First-principles data

Pt$_9$Pd$_2$Mn [P4/mmm], same cell size and shape as MnCo$_2$Pt$_9$ by DFT (PBEsol) -> transverse speed of sound in a polycrystal 2.233 km/s, elastic Debye temperature 308.9 K
Ba5Mg [P4/mmm] by HISS -> transverse speed of sound in a polycrystal 1.428 km/s, elastic Debye temperature 120.1 K
CrB-type YGe [Cmcm] by r2SCAN meta-GGA -> transverse speed of sound in a polycrystal 3.140 km/s, elastic Debye temperature 365.0 K
ReCoGe [P-62m] by DFT (PBEsol) -> transverse speed of sound in a polycrystal 2.900 km/s, elastic Debye temperature 413.7 K
VMoCo8 [P4/m] by DFT (PBEsol) -> transverse speed of sound in a polycrystal 3.476 km/s, elastic Debye temperature 521.5 K
PtCoRuV [Pmmm] by DFT (PBEsol) -> transverse speed of sound in a polycrystal 3.681 km/s, elastic Debye temperature 521.7 K
GaCdTiMg [Pmmm], same cell size and shape as MgTiZnGa by r2SCAN meta-GGA -> transverse speed of sound in a polycrystal 3.275 km/s, elastic Debye temperature 430.8 K
GaHg$_2$CuS$_4$ [Aem2] by SevenNet-l3i5 (machine-learned potential) -> transverse speed of sound in a polycrystal 1.785 km/s, elastic Debye temperature 211.0 K
ZnCe$_3$N [P4/mmm], same cell size and shape as La$_3$ZnN by DFT (PBEsol) -> transverse speed of sound in a polycrystal 1.880 km/s, elastic Debye temperature 215.9 K
MgNi2Al [P63/mmc] by DFT (PBEsol) -> transverse speed of sound in a polycrystal 3.238 km/s, elastic Debye temperature 449.4 K
ordered Ga$_{0.2}$Al$_{0.8}$As [I$\bar{4}$m2] by HSE06 hybrid DFT -> transverse speed of sound in a polycrystal 3.367 km/s, elastic Debye temperature 392.1 K
CdK$_2$GeSe$_3$S [Cmc2$_1$] by PET-OMat-S (machine-learned potential) -> transverse speed of sound in a polycrystal 1.619 km/s, elastic Debye temperature 176.3 K
AlCsSe$_2$ [C2/c] by r2SCAN meta-GGA -> transverse speed of sound in a polycrystal 1.395 km/s, elastic Debye temperature 141.8 K
ordered In$_{0.8}$Ga$_{0.2}$P$_{0.2}$As$_{0.8}$ [Imm2] by r2SCAN meta-GGA -> transverse speed of sound in a polycrystal 2.471 km/s, elastic Debye temperature 274.0 K
Li$_2$Au [Immm] by DFT (PBEsol) -> transverse speed of sound in a polycrystal 1.557 km/s, elastic Debye temperature 211.7 K
GaAsO$_4$ [P2$_1$/c], same cell size and shape as ScAsO$_4$ by r2SCAN meta-GGA -> transverse speed of sound in a polycrystal 4.290 km/s, elastic Debye temperature 646.1 K
SnBa$_3$Te$_4$ [Pmm2] by DFT (PBEsol) -> transverse speed of sound in a polycrystal 1.683 km/s, elastic Debye temperature 163.5 K
Cs3KAg2As2 [Pm], on the lattice of Cs3KAg2P2 by r2SCAN meta-GGA -> transverse speed of sound in a polycrystal 1.334 km/s, elastic Debye temperature 138.2 K
RhTa [P2$_1$/m] by BEEF-vdW -> transverse speed of sound in a polycrystal 2.281 km/s, elastic Debye temperature 301.7 K
Ni$_2$USi$_2$ [P4/nmm] by DFT (PBEsol) -> transverse speed of sound in a polycrystal 2.695 km/s, elastic Debye temperature 370.6 K
AlMoIrRh [Pmmm] by r2SCAN meta-GGA -> transverse speed of sound in a polycrystal 2.177 km/s, elastic Debye temperature 301.2 K
RhAuS$_2$ [P2/c] by r2SCAN meta-GGA -> transverse speed of sound in a polycrystal 2.193 km/s, elastic Debye temperature 277.5 K
Al$_2$CoFe [I4$_1$/amd] by DFT-LDA -> transverse speed of sound in a polycrystal 4.470 km/s, elastic Debye temperature 663.8 K
CoLaAs [I4$_1$md], same cell size and shape as LaPtAs by DFT (PBEsol) -> transverse speed of sound in a polycrystal 2.068 km/s, elastic Debye temperature 244.2 K